YLa₅O₉ in P3m1, Ba substitutional on La (site 4 of 5), 1 in 15 / PBE (remark: doubtful: the moment doesn't fit the electron count, so bands are partly filled on this k-mesh) / total magnetization of the cell 0.820 μB / maximum spin magnetic moment on a single atom 0.070 μB
ordered AlSe₀.₅S₀.₅, Cd substitutional on Al (next to 1 Al and 3 S) in a sheet, 7.14% Cd / LDA / total magnetization of the cell 1 μB / maximum spin magnetic moment on a single atom 0.240 μB
Na2Cu2TeO6 in C2/m, neutral Cu vacancy, 33-atom cell / r²SCAN / total magnetization of the cell 1 μB / maximum spin magnetic moment on a single atom 0.659 μB
SnBi2Te4, I substituting for Te (6-fold site) in a sheet, 6.25% I / WC (remark: doubtful) / total magnetization of the cell 0.001 μB / maximum spin magnetic moment on a single atom 0.000 μB
BiSb₃Te₆, neutral Te-on-Sb antisite (site 1 of 3) in a sheet, 20-atom cell / HSE06 (remark: doubtful) / total magnetization of the cell 0.000 μB / maximum spin magnetic moment on a single atom 0.000 μB
Zn2InAl3O8 in Cm, Au substituting for Zn (site 2 of 2), 1 in 4 / PBE / total magnetization of the cell 1 μB / maximum spin magnetic moment on a single atom 0.250 μB
Ca₃PI₃ in I4₁32, neutral Cu interstitial, 28-atom cell / r²SCAN (remark: doubtful) / total magnetization of the cell 0.300 μB / maximum spin magnetic moment on a single atom 0.013 μB
ordered Si₀.₂₅Ge₀.₇₅O₂ in C2, Al substitutional on Si, 1 in 4 / PBEsol / total magnetization of the cell 1 μB / maximum spin magnetic moment on a single atom 0.163 μB